{"compound": "fragmentation of gaseous Ir(OAc)2 into Ir(OAc) and OAc⁻ upon electron capture", "method": "r2SCAN-D4//ωB97X-D3(BJ)", "remark": "not checked against measurements; a ground state's spin is unsure", "thermochemical threshold energy at 0 K [eV]": 2.06}
{"compound": "(101)-oriented α-cristobalite SiO2 with surface chlorine at an areal density of 4.9 × 10¹⁴ cm⁻²", "system": "recoil ejection of O from the surface, 1.63 nm² slab at 0 K, O launched along the outward normal from 1.87 Å below the top atom, 2 bonds to substrate Si", "method": "r2SCAN molecular dynamics", "remark": "not checked against measurements", "threshold recoil energy [eV]": 11.0, "ratio of the threshold recoil energy to the frozen-atom removal energy": 1.17}
{"compound": "isolated slab with 8 metal-atom layers built from bulk ferroelectric Pca21 Hf0.5Zr0.5O2 in the (101) orientation", "system": "c-axis polarization, Hf and Zr occupying alternate planes, 1×2 lateral cell, adsorbed F⁻ on the positive face and F on O sites on the negative face, each at a coverage of 3 per 74 Å²", "method": "one-shot HSE06 on r2SCAN+rVV10 orbitals and geometries", "remark": "not checked against measurements", "energy of the crystal that it was cut from relative to the bulk monoclinic (P21/c) phase [meV per cation]": 66.1, "change in ionisation energy from the bare film (from the bulk band edge, mean of both faces) [eV]": 0.78}
{"compound": "a free-standing (001) film of 7 cation layers cut from rutile (P42/mnm) SnO2", "system": "bare", "method": "HSE06 on r2SCAN+rVV10 geometries", "remark": "not checked against measurements; the k-mesh can miss a band edge", "electron affinity (from the bulk band edge, mean of both faces) [eV]": 4.56}
{"compound": "gaseous LuOCl⁺", "system": "doublet, cation of: chlorooxolutetium", "method": "ωB97X-D3(BJ)", "zero-point energy [eV]": 0.072}
{"compound": "Sn at the Σ5 (210)[001] symmetric tilt grain boundary in fcc Ir", "system": "substituting for Ir 1.8 Å from the boundary plane, one solute atom per 0.83 nm²", "method": "DFT-r2SCAN", "remark": "this method missed its lab check", "segregation energy from a substitutional site in bulk Ir (negative if bound) [eV]": -0.74}
{"compound": "gas-phase dissociation Ir(Me-amd)(cod) → Ir(Me-amd) + cod", "system": "Me-amd: N,N'-dimethylacetamidinato, cod: 1,5-cyclooctadiene", "method": "B2GP-PLYP-D3(BJ)//ωB97X-D3(BJ)", "remark": "not checked against measurements", "bond dissociation energy at 0 K [eV]": 5.32}
{"compound": "dissociation of (CF3)2CHOH into (CF3)2COH and H in the gas phase", "system": "parent molecule: hexafluoroisopropanol", "method": "ωB97M-V//ωB97X-D3(BJ)", "remark": "not checked against measurements", "bond dissociation energy at 0 K [eV]": 4.04}
{"compound": "gas-phase dissociation BEt2Cl⁺ → BEt2⁺ + Cl", "method": "ωB97M-V//ωB97X-D3(BJ)", "remark": "not checked against measurements", "dissociation energy at 0 K [eV]": 1.52}
{"compound": "aqueous C4H4O4", "system": "singlet, protonated at carboxyl O ×2; ligand, in any protonation state: maleate", "method": "B3LYP-D4/C-PCM with no outer waters", "highest harmonic wavenumber [cm-1]": 3696}
{"compound": "gaseous Ta(NtBu)Br⁻", "system": "doublet, anion of: bromo(tert-butylimido)tantalum", "method": "ωB97X-D3(BJ)", "zero-point energy [eV]": 3.447}
{"compound": "a single Mo adatom on bare NiSi(010), in the setting Pnma, whose b is the shortest axis", "system": "including any reaction with the surface", "method": "RPBE", "remark": "the same calculation in r2SCAN+rVV10 missed its lab check; it reacts with the surface, and a lower structure may well be missing; the thin slab distorts; the surface is metastable, as it has a lower form", "binding energy against the free atom (positive if bound) [eV]": 4.97}
{"compound": "single Ru adatom on a 1-ML pseudomorphic Zn overlayer on Cu(100)", "method": "transition-state theory on RPBE", "remark": "not checked against measurements; the adatom is metastable, as it's lower once it enters or rearranges the surface; the adatom is partly embedded, or the surface buckles under it; functionals disagree on its spin; the added element's arrangement is assumed; the prefactor is assumed, and may be tenfold off", "rate per path of hopping in the easiest direction (25 °C) [s⁻¹]": 76000, "rate per path of hopping in the easiest direction (100 °C) [s⁻¹]": 3.7e+06, "rate per path of hopping in the easiest direction (250 °C) [s⁻¹]": 3.4e+08, "rate per path of hopping in the easiest direction (400 °C) [s⁻¹]": 4.4e+09}
{"compound": "cation-codoped polar orthorhombic HfO2 containing Ga (12.5% of cation sites) and Ta (12.5% of cation sites)", "system": "zero external stress, random alloy modelled by one Hf24Ga4Ta4O64 SQS", "method": "DFT-r2SCAN", "remark": "not checked against measurements; the polar phase is strongly distorted", "mean optical permittivity": 4.70}
{"compound": "tBuCOOH adsorbed on Si0.5Ge0.5(100)-(2×1), with one H on each dimer atom", "system": "molecularly adsorbed at 0.82 per nm²", "method": "rev-vdW-DF2//r2SCAN+rVV10", "remark": "not checked against measurements; one random arrangement of the alloy; at best metastable, as a reacted form is lower in r2SCAN+rVV10", "adsorption energy (negative if bound) [eV]": -0.36}
{"compound": "InGaZnO4", "space_group": "P2/m", "system": "Hf on In's site next to Mg on Zn's site, Ga and Zn ordered in rows, charge +1, on the In site with 6 O at 2.17 to 2.23 Å, atom: Mg with 5 O at 1.96 to 2.14 Å, part of the defect", "method": "r2SCAN ΔSCF", "remark": "such values missed their lab check, which had only other elements; the frozen core may make Mg's shifts 10 to 20% too large", "core-level Mg 2p binding-energy shift (relative to Mg on Zn's site at charge 0) [eV]": 0.38, "initial-state part of the Mg 2p shift (relative to Mg on Zn's site at charge 0) [eV]": 0.38, "final-state (screening) part of the Mg 2p shift (relative to Mg on Zn's site at charge 0) [eV]": 0.00}
{"compound": "zinc-blende boron nitride", "system": "Si_B, q = +1, n_def = 1 × 10²⁰ cm⁻³, no scattering by free carriers", "method": "PBEsol (partly with r2SCAN force constants) + T-matrix and Boltzmann transport", "remark": "the same calculation in r2SCAN missed its lab check on dopants that give free carriers; the defect's scattering is probably a little low", "reduction of the lattice thermal conductivity at 300 K [%]": 40, "added thermal resistivity at 300 K [m K/kW]": 0.76}
{"compound": "wurtzite AlN with Ca on 25% of the cation sites and Si on 25% of the cation sites", "system": "stress-free, one quasi-random Al24Ca12Si12N48 cell, single domain", "method": "DFT-PBEsol", "remark": "the same calculation in r2SCAN+rVV10 missed its lab check", "piezoelectric constant d31 [pm/V]": -3.7, "piezoelectric constant d15 [pm/V]": -2.5}
{"compound": "interstitial O in amorphous In-Ga-Zn oxide (In:Ga:Zn = 4:2:3)", "system": "at a site where it rests at charge 0 as a peroxide ion, with O bonded to Ga at 1.89 Å, Zn at 2.09 Å, and O bonded to Ga at 2.05 Å, Zn at 2.25 Å, In at 2.40 Å, Fermi level at the conduction band minimum, against ½O2", "method": "DFT-HSE06", "remark": "a learned potential made the glass; not checked against measurements, and a related check on crystals missed; a single hole may be bound too weakly; one site in one model", "formation energy (charge -1) [eV]": 1.05}
{"compound": "the reaction CH3N(CH)CH3* → CH3N(C)CH3* + H* on Al/Ni-terminated NiAl(110)", "method": "harmonic transition-state theory on r2SCAN+rVV10//rev-vdW-DF2", "remark": "the same calculation in rev-vdW-DF2 missed its lab check on barriers", "log10 of the forward rate constant in s⁻¹ (200 °C)": 7.9, "log10 of the forward rate constant in s⁻¹ (300 °C)": 9.1, "log10 of the forward rate constant in s⁻¹ (400 °C)": 10.0, "log10 of the backward rate constant in s⁻¹ (300 °C, per site at unit coverages)": 5.0}
{"compound": "AlN(0001), with NH2 on three in four of the top Al atoms and NH3 on the rest, carrying the product of Ru(tmm)(CO)3 → Ru(tmm)(CO)2* + CO", "system": "reaction Ru(tmm)(CO)2* + H2 → RuH(CO)2(tmm·H)* (and then RuC6H8O2 leaves to the gas), A = 1.00 nm², P = 10 Pa", "method": "transition-state theory on optB88-vdW//r2SCAN+rVV10", "remark": "not checked against measurements; an upper limit; the polar slab has an unscreened field; the precursor's own reaction is doubtful; the saddle may be that of another motion", "log10 of the net rate per site in s⁻¹, ignoring competing reactions (150 °C)": -5.0, "log10 of the net rate per site in s⁻¹, ignoring competing reactions (250 °C)": -3.3, "log10 of the net rate per site in s⁻¹, ignoring competing reactions (350 °C)": -2.1, "log10 of the net rate per site in s⁻¹, ignoring competing reactions (450 °C)": -1.3}
{"compound": "SiO2 on Si0.75Ge0.25(001) strained to Si", "system": "Si dangling bond (backed by two Si and one Ge, a model of the Pb1 centre) near the interface, 1.0 Å into the Si0.75Ge0.25 from interface 1, total charge -1, reaction: Si-H + H in a bond of the channel → bare Si + H2", "method": "DFT-HSE06", "remark": "one path at one site in one model; the bonds that change differ from those named; the reactants have a lower arrangement; this method missed its lab check", "forward barrier [eV]": 1.24}
{"compound": "CNH2 on the Al/Co-terminated (110) surface of CoAl", "method": "optB88-vdW//rev-vdW-DF2", "remark": "the same calculation in rev-vdW-DF2 missed its lab check", "formation energy (against CH4(g), NH3(g) and H2(g)) [eV]": 0.67}
{"compound": "m-ZrO2 (001) slab in vacuum (P21/c, 6 cation layers)", "system": "HF coverage of 2 per 27 Å² on each side", "method": "LDA on r2SCAN+rVV10 geometries", "remark": "not checked against measurements; sensitive to the arrangement of H", "magnitude of the difference between its faces' vacuum levels [eV]": 0.00}
{"compound": "one Cl atom filling a single Nb vacancy 4.1 Å beneath the Si-terminated (10-12) facet of NbSi2", "system": "off-site relaxation of Cl", "method": "RPBE on rescaled rev-vdW-DF2 geometries", "remark": "the same calculation in rev-vdW-DF2 missed its lab check on pure metals", "substitution energy (Cl taken from gaseous HCl minus ½ H2, Nb returned to solid Nb) [eV]": 6.12}
{"compound": "hydroxylated h-La2O3(0001) with 10.0 OH nm⁻²", "system": "surface O atom (bonded to H and 2 La, and to Hf of the adsorbate; level with the adsorbate-free surface's top heavy atom) beside the adsorbed product of the step O-H* + O-Hf(NMe2)3* → (O)2Hf(NMe2)2* + HNMe2 (earlier: Hf(NMe2)4 binds at O-H and loses NMe2 as HNMe2), areal coverage of 0.83 per square nanometer", "method": "r2SCAN+rVV10", "remark": "one of several forms of this termination; the surface is metastable, as it has a lower form; the product may have lower forms", "bond length O-H [Å]": 0.96, "shortest bond length O-La [Å]": 2.55, "longest bond length O-La [Å]": 2.56, "bond length O-Hf (to the adsorbate) [Å]": 2.22}
{"compound": "amorphous 2:2:1 indium-gallium-zinc oxide", "system": "Ga atom (bonded to 4 O; 3.57 Å from the defect) at interstitial H (charge +1; as a hydroxyl; nearest metals Ga at 2.3 Å, Zn at 2.5 Å, Zn at 2.9 Å, In at 3.0 Å and In at 3.1 Å)", "method": "LAK on r2SCAN geometries", "remark": "such values missed their lab check; a learned potential made the glass", "quadrupole coupling C_Q of ⁷¹Ga [MHz]": -12.1}
{"compound": "a-Si3N4 surface bearing 4.3 NH2 groups and 4.3 NH groups per nm²", "system": "reaction NH2* + aniline → NHPh* + NH3, cell footprint 1.16 nm²", "method": "HSE06-D3(BJ)//r2SCAN+rVV10", "remark": "r2SCAN+rVV10 missed its lab check on barriers; its edge-sharing tetrahedra may be unusually reactive; one patch of a glass that a learned potential made; the adsorbed and transition states count from slightly different forms of the surface; the slab has a lower form", "activation barrier (from the adsorbed state) [eV]": 1.83}
{"compound": "the reaction 3/4 WSi2(s) + WO2Cl2(g) → SiO2(s) + 7/4 W(s) + 1/2 SiCl4(g)", "method": "RPBE//rev-vdW-DF2", "remark": "this method missed its lab check, putting depositions too far uphill", "electronic reaction energy [eV]": -2.79, "reaction free energy with each gas at 1 bar (200 °C) [eV]": -2.08, "reaction free energy with each gas at 1 bar (300 °C) [eV]": -1.95, "reaction free energy with each gas at 1 bar (400 °C) [eV]": -1.81}
{"compound": "TiCl4/C54-TiSi2(001), clean surface", "system": "coverage 0.64 per nm², reacted: split into TiCl3 (on Si and Ti) and Cl (on Ti), 1 Ti-Cl bond opened", "method": "r2SCAN+rVV10", "remark": "the thin slab distorts; the surface is metastable, as it has a lower form", "net Bader charge on the adsorbate's original atoms [e]": -1.27, "work function change on adsorption [eV]": 0.51}
{"compound": "CaTiO3 (perovskite)", "system": "(110) film at +2% biaxial strain, space group Pna21", "method": "DFT-PBEsol", "remark": "not checked against measurements", "lowest zone-center optical phonon (20-atom cell, no LO-TO splitting) [cm-1]": 95, "highest zone-center optical phonon (20-atom cell, no LO-TO splitting) [cm-1]": 783}
{"compound": "aluminum", "space_group": "Fm-3m, #225", "system": "Li replacing Al at the coherent twin interface with (111) twin plane, vs. its position in the bulk host", "method": "RPBE on rescaled r2SCAN geometries (VASP)", "remark": "not checked against measurements", "site energy (0.0 Å from the fault's middle, in hexagonal stacking) [eV]": 0.041, "site energy (2.3 Å from the fault's middle, in cubic stacking) [eV]": -0.024}